Simulation summary

According to transition-state theory on r²SCAN+rVV10, HfCl4 adsorbed on a full inhibitor layer of acetylacetone (enol) (bound by Hacac + OH* → C5H7O2* + H2O; 3.3 per nm²) on amorphous HfO2 with 6.7 OH per nm² (1.19 nm² cell, gas at 10 Pa) (remark: not checked against measurements; one patch of a glass that a learned potential made; the adsorbed precursor has a lower state, perhaps behind a barrier; with estimated vibrations) has a log₁₀ of the equilibrium fractional surface coverage of the undissociated molecule at 250 °C, reactions excluded of -8.5.
At the r²SCAN+rVV10 level, the reaction Ru(EtCp)2 → C14H17Ru* + H* (by C-H scission; Ru(EtCp)2 = bis(ethylcyclopentadienyl)ruthenium) at a full inhibitor layer of benzenethiol (bound by PhSH → C6H5S* + ½ H2; 1.9 per nm²), less one molecule per cell, on bare Ru(0001) (1.57 nm² cell) (remark: not checked against measurements; an unconfirmed saddle; the inhibitors move aside, over an unknown barrier) shows an energy of the transition state with respect to the separated reactants of -1.52 eV, a barrier height measured from the adsorbed state of 0.69 eV and a change in transition-state energy on inhibition, inhibited minus uninhibited, most favourable site on each surface of 0.77 eV.
At the transition-state theory on r²SCAN+rVV10 level, MoOCl4 adsorbed on silicon (100)-(2×1) surface in which every dimer carries one NH2 group and one hydrogen atom (NH2 always on the same side of the row) (1.18 nm² cell, gas at 10 Pa) (remark: not checked against measurements; an electron probably moves on adsorption) shows a log₁₀ of the equilibrium fractional surface coverage of the undissociated molecule at 250 °C, reactions excluded of -0.1.
According to optB88-vdW//r²SCAN+rVV10, the reaction [C2H5S2]* + Ru(tmm)(CO)3 → [C2H5S2]Ru(tmm)(CO)2* + CO (Ru(tmm)(CO)3 = tricarbonyl(trimethylenemethane)ruthenium) at a full inhibitor layer of 1,2-ethanedithiol (bound by ethanedithiol → C2H5S2* + ½ H2; 3.4 per nm²) on pristine TiN(100) (1.78 nm² cell) (remark: not checked against measurements; an unconfirmed saddle; its electronic state is in doubt; the reference layer relaxed to a lower form) has an energy of the transition state with respect to the separated reactants of 0.94 eV and a barrier height measured from the adsorbed state of 1.53 eV.
According to HSE06-D3(BJ)//r²SCAN+rVV10, the reaction O-H* + Ru(tmm)(CO)3 → O-Ru(CO)3(tmm·H)* (Ru(tmm)(CO)3 = tricarbonyl(trimethylenemethane)ruthenium) at a full inhibitor layer of (dimethylamino)dimethyl(octyl)silane (bound by SiMe2(nOct)(NMe2) + H* → SiC10H23* + C2H7N; 2.8 per nm²), less one molecule per cell, on amorphous SiO2 with 4.1 OH per nm² (1.45 nm² cell) (remark: not checked against measurements; one patch of a glass that a learned potential made; the reference layer relaxed to a lower form; the slab has a lower form) has an energy of the transition state with respect to the separated reactants of 1.01 eV, a barrier height measured from the adsorbed state of 1.67 eV, a change in transition-state energy on inhibition, inhibited minus uninhibited, most favourable site on each surface of 0.89 eV and a ΔE_rxn (separated reactants → adsorbed products) of -0.35 eV.
At the rev-vdW-DF2//r²SCAN+rVV10 level, HfCl4 adsorbed on a full inhibitor layer of butanethiol (bound by BuSH → C4H9S* + ½ H2; 5.3 per nm²) on W(110), with half a layer of O in threefold hollows (2×1) (1.70 nm² cell) (remark: not checked against measurements) shows a molecular adsorption energy (negative if bound) of -0.33 eV.
At the rev-vdW-DF2//r²SCAN+rVV10 level, the reaction MoO2Cl2 → MoOCl2* + O* at a full inhibitor layer of CF3C2H4SH (bound by CF3C2H4SH → C3H4SF3* + ½ H2; 5.9 per nm²), less one molecule per cell, on bare Mo(110) surface (1.54 nm² cell) (remark: not checked against measurements; other bonds change too; the inhibitors move aside, over an unknown barrier; the reference layer relaxed to a lower form) shows a ΔE_rxn (separated reactants → adsorbed products) of -3.11 eV.
At the transition-state theory on r²SCAN+rVV10 level, the reaction Ru(EtCp)2 → C14H17Ru* + H* (by C-H scission; Ru(EtCp)2 = bis(ethylcyclopentadienyl)ruthenium) at a full inhibitor layer of butylsilane (bound by SiH3(nBu) → SiC4H11* + ½ H2; 6.1 per nm²) on bare Cu(111) (1.48 nm² cell, gas at 10 Pa) (remark: not checked against measurements; a surface atom is drawn up, over an unknown barrier; from a constrained structure, not a true saddle; with estimated vibrations) shows an Arrhenius activation energy referenced to the adsorbed state at 250 °C of 5.07 eV, a log10 A (s⁻¹), reaction from the adsorbed state, 250 °C of 13.9, a log10[k(250 °C)/s⁻¹] for the adsorbed precursor state reacting of -34.9 and a log10 of the reaction probability at 250 °C of -49.9.